Simulation summary

When SrCaHgSn [P4/nmm, no. 129] is calculated with DFT-r2SCAN, the signed distance to the hull of all other phases (positive above) is -2 meV per atom.